Simulation summary

NaAlHf2O6 in No. 146 | HISS+SOC (remark: doubtful) | direction-averaged hole mass mh (harmonic mean): 1.444 m₀
rock-salt LiCl in Fm-3m | GLLB-SC | direction-averaged hole mass mh (harmonic mean): 1.270 m₀
Be3Mg5S6Se2 in No. 156 | AK13 | direction-averaged hole mass mh (harmonic mean): 0.812 m₀
SrAu2O2 in No. 141 | r2SCAN | direction-averaged hole mass mh (harmonic mean): 0.360 m₀ | maximum zone-centre vibrational frequency of the computational cell: 550.9 1/cm
RbKAuP in No. 11 | PBEsol | direction-averaged hole mass mh (harmonic mean): 1.363 m₀ | Hill-averaged shear modulus GH: 10.18 GPa | modulus of elasticity (Hill average): 26.62 GPa | Poisson's ratio from the Hill-averaged bulk and shear moduli: 0.308 | longitudinal acoustic velocity (polycrystalline average): 2.683 km/s | transverse wave speed cT in a polycrystalline solid: 1.413 km/s
MgCuInS3 in Cm | r2SCAN (remark: doubtful) | direction-averaged hole mass mh (harmonic mean): 0.569 m₀
InGaAl2Sb4 in No. 111 | r2SCAN | direction-averaged hole mass mh (harmonic mean): 0.136 m₀
CsSnCO3F in No. 187 | PBEsol | direction-averaged hole mass mh (harmonic mean): 0.570 m₀
TiPt2S6 in No. 12 | r²SCAN+D3(BJ) | direction-averaged hole mass mh (harmonic mean): 1.188 m₀
Sr6Bi3IBr2 in C2/m | PBEsol | direction-averaged hole mass mh (harmonic mean): 0.291 m₀ | Hill-averaged shear modulus GH: 13.04 GPa | modulus of elasticity (Hill average): 32.90 GPa | maximum zone-centre vibrational frequency of the computational cell: 133.1 1/cm | alloy formation enthalpy from the R-3m parent compounds Sr2BiI and Sr2BiBr: 4.014 meV per atom | Poisson's ratio from the Hill-averaged bulk and shear moduli: 0.262
LiSrCuF6 in No. 149 | r²SCAN+D4 (remark: doubtful) | direction-averaged hole mass mh (harmonic mean): 5.174 m₀
Rb2TiCl4Br2 in No. 139 | r²SCAN+rVV10 (remark: doubtful) | direction-averaged hole mass mh (harmonic mean): 1.226 m₀
KLi2As in No. 160 | HSE06 (remark: doubtful) | direction-averaged hole mass mh (harmonic mean): 0.495 m₀
Fr2Ag3Cl5 in No. 12 | r2SCAN (remark: doubtful) | direction-averaged hole mass mh (harmonic mean): 1.757 m₀
HgBiOS in No. 5 | r2SCAN (remark: doubtful) | direction-averaged hole mass mh (harmonic mean): 1.521 m₀
GaAl3BAs5 in No. 160 | r2SCAN | direction-averaged hole mass mh (harmonic mean): 0.186 m₀
NaPS2 in No. 15 | AM05 | direction-averaged hole mass mh (harmonic mean): 1.226 m₀
BiSbO4 in No. 88 | r²SCAN+rVV10 | direction-averaged hole mass mh (harmonic mean): 1.430 m₀
Sc2O2S in Immm | PBEsol | direction-averaged hole mass mh (harmonic mean): 1.599 m₀ | Hill-averaged shear modulus GH: 53.01 GPa | modulus of elasticity (Hill average): 138.9 GPa | maximum zone-centre vibrational frequency of the computational cell: 584.1 1/cm | Poisson's ratio from the Hill-averaged bulk and shear moduli: 0.310 | longitudinal acoustic velocity (polycrystalline average): 7.609 km/s
Zn2AlGa3O8 in No. 166 | PBEsol | direction-averaged hole mass mh (harmonic mean): 1.876 m₀ | Hill-averaged shear modulus GH: 86.81 GPa | modulus of elasticity (Hill average): 226.0 GPa | maximum zone-centre vibrational frequency of the computational cell: 697.0 1/cm | alloy formation enthalpy from the Fd-3m parent compounds ZnGa2O4 and ZnAl2O4: 5.292 meV per atom | Poisson's ratio from the Hill-averaged bulk and shear moduli: 0.302
Mg6Te5S in No. 157 | TPSS | direction-averaged hole mass mh (harmonic mean): 0.549 m₀
Si4Se5SO2 in No. 5 | r2SCAN | direction-averaged hole mass mh (harmonic mean): 1.293 m₀ | maximum zone-centre vibrational frequency of the computational cell: 1012 1/cm | alloy formation enthalpy from the C2 parent compounds Si2S3O and Si2Se3O: 1.378 meV per atom
SrBi2ZrO6 in No. 148 | SCAN+rVV10 (remark: doubtful) | direction-averaged hole mass mh (harmonic mean): 1.161 m₀
H2AsPZrO6 in No. 156 | mBJ (remark: doubtful) | direction-averaged hole mass mh (harmonic mean): 2.671 m₀